First-principles data

* free-standing (100) nanosheet of β-Ga<sub>2</sub>O<sub>3</sub> (C2/m) containing 6 layers of cations, indexed on a 12.2 × 3.0 × 5.8 Å cell, 2×1 cell, with 2 × (O replaced by NH) on each face per 35 Å² cell: r2SCAN+rVV10 (remark: not checked against measurements) cation sublattice layer spacing L1–L2 (L1 at the surface, both faces averaged) 2.977 angstrom, cation sublattice layer spacing L2–L3 (L1 at the surface, both faces averaged) 2.952 angstrom, cation sublattice layer spacing L3–L4 (L1 at the surface, both faces averaged) 2.970 angstrom